r2SCAN run on Sn3Mo2Sb in Fmm2 finished: atomic volume = 21 A^3/atom
r2SCAN run on CuAu-ordered In0.5Ga0.5P in P-4m2, -0.5% [001] uniaxial strain finished: strain energy E_s = 0.151 meV per atom, uniaxial stress σ (positive in tension) = -0.395 GPa
HSE06 run on AlIn4N2As3 in R3m finished: theoretical bandgap energy = 0.0 eV
rVV10 run on TiZr2S2Se4 in P3m1 finished: lowest optical phonon frequency at Γ (imaginary shown as negative) = 21.84 cm⁻¹
r2SCAN run on Ta2CaBa3O9 in P-3m1 finished: atomic volume = 15 A^3/atom
PBEsol run on TiIrSi2 in Pmn21 finished: atomic volume = 14 A^3/atom
r2SCAN+rVV10 run on Ni5Cr in Cmmm finished: heat of formation = 0.0 eV/atom
r2SCAN run on AgNiCu2 in Pmm2 finished: density ρ = 9.648 g/cm^3, average nearest-neighbor distance ⟨d_NN⟩ = 2.514 angstrom, unit-cell parameter a = 2.717 angstrom, length of lattice vector b = 3.352 angstrom, cell length c = 5.549 angstrom, average Ag-site bond length (12 nearest neighbors) = 2.682 angstrom
PBEsol on HSE06 bands + SOC run on wurtzite ZnSe in P63mc, under +1.8% shear between [11-20] and [1-100] finished: spherically averaged electron mobility μ_n (300 K) = 745.6 cm²/(V s), isotropically averaged hole mobility (T = 300 K) = 71.16 cm²/(V s) [experiment: unstrained ZnSe (F-43m): electron mobility = 0.053 m²/(V s) (300 K); unstrained ZnSe (zincblende, F-43m): hole mobility = 28 cm²/(V s) (300 K, intrinsic)]
evGW@r2SCAN run on hexagonal WSi2 in P6222 (remark: doubtful: the gap is so narrow that the bands may be crossed or inverted) finished: theoretical minimum direct energy gap = 0.806 eV
r2SCAN run on LiNa2AsSe4 in I-4 finished: theoretical bandgap energy = 1.3 eV
r2SCAN run on InRu2Hf in Immm finished: unit-cell parameter a = 4.540 angstrom, length of lattice vector b = 4.543 angstrom, cell length c = 6.423 angstrom, density ρ = 12.42 g/cm^3, average nearest-neighbor distance ⟨d_NN⟩ = 2.780 angstrom, mean separation ⟨d⟩ between indium and its 8 closest neighbors = 2.781 angstrom
r2SCAN run on NaLaOSe in P4/nmm, with the lattice vectors of LaAgOSe finished: theoretical minimum direct energy gap = 3.419 eV
PET-OMAD-S (machine-learned potential) run on PtRhRuNb in Pmmm finished: bulk modulus B = 256 GPa
HSE06 run on ordered In0.5Ga0.5Y2Sb3 in Cm finished: DOS within ~0.4 eV of E_F = 0.131 states/eV per atom
optB86b-vdW run on ordered CaZn2Al0.5Ga1.5 in C222 (remark: doubtful: it includes the strain energy of another functional's geometry) finished: ΔE_mix vs. I4/mmm CaZn2Al2 and I4/mmm CaZn2Ga2 = -0.260 meV per atom
r2SCAN+SOC run on MoZrSeTe3 in P3m1 finished: theoretical bandgap energy = 0.0 eV
PBEsol run on HfZr2Ru3 in P4/mmm finished: heat of formation = -0.7 eV/atom
PBEsol+D3(BJ) run on AlZnAu2Li in P3m1, with the lattice vectors of MgAu2ZnAl finished: DOS within ~0.2 eV of E_F = 0.339 states/eV per atom
PBEsol run on Ga2Ti4CN in P-3m1 finished: ρ(300 K) = 29 μΩ cm
rVV10 run on HfVBr6 in P-31m (remark: doubtful) finished: hole conductivity effective mass (directional harmonic mean) = 8.903 m0
r2SCAN run on CdAgNaGeSe4 in I-4, +0.5% [100] uniaxial strain finished: strain energy E_s = 0.052 meV per atom, uniaxial stress σ (positive in tension) = 0.122 GPa
rVV10 run on ordered SnS0.5SeTe0.5 in P3m1 finished: second-order elastic constant C33 = 30.70 GPa, second-order elastic constant C44 = 7.61 GPa, polycrystalline Poisson's ratio ν (Hill average) = 0.331
PET-OMat-S (machine-learned potential) run on Ir3PtAl4 in Pmmm finished: arithmetic mean of the Voigt and Reuss shear moduli = 100.7 GPa, E_Hill = 260.9 GPa, polycrystalline Poisson's ratio ν (Hill average) = 0.296, longitudinal wave velocity of the polycrystalline aggregate = 5.158 km s⁻¹, transverse elastic wave velocity in the polycrystal = 2.777 km s⁻¹, Debye temperature derived from elastic moduli = 383.1 K